Simulation summary

cubic Ni$_2$PtSe$_4$ (nickel platinum selenide) (Fd$\bar{3}$m) | r²SCAN | calculated band gap: 0.00 eV
Pa2NpO7 (R-3m) | HSE06 | calculated band gap: 3.17 eV
LaCoIrO6 (P312) | HSE06 | calculated band gap: 1.69 eV
monoclinic TlMn$_2$Se$_4$ (thallium manganese selenide) (P2/m) | HSE06 | calculated band gap: 0.00 eV
orthorhombic FeIr$_3$ intermetallic (Pmmn) | r²SCAN | calculated band gap: 0.00 eV
monoclinic Ca$_2$LaYS$_4$ (calcium lanthanum yttrium sulfide) (P2/m) | HSE06 | calculated band gap: 0.00 eV
Cs6HI3Cl2 (C2/m) | HSE06 | calculated band gap: 4.31 eV
triclinic C$_3$H$_{10}$N$_{10}$O$_2$ (P$\bar{1}$) | r2SCAN+rVV10 | calculated band gap: 3.47 eV
monoclinic La$_2$IrAgZn intermetallic (P2$_1$/m) | r²SCAN | calculated band gap: 0.00 eV
Rb2KPaSe4 (P2/m) | HSE06 | calculated band gap: 2.23 eV
orthorhombic Pr$_2$Cu$_2$O$_5$ (praseodymium copper oxide) (Pbam) | HSE06 (remark: 4f levels left out) | calculated band gap: 3.17 eV
tetragonal NaLaSe$_4$ (sodium lanthanum selenide) (P4/nbm) | HSE06 | calculated band gap: 1.46 eV
rhombohedral HgInAsSe (R3m) | GW (G0W0 from HSE06) | calculated band gap: 0.30 eV
Rb10Au4Se (R-3m) | r²SCAN | calculated band gap: 0.00 eV
orthorhombic SiSe (Cmc2$_1$) | HSE06 | calculated band gap: 1.02 eV
CsPdTe (C2/m) | HSE06 | calculated band gap: 0.00 eV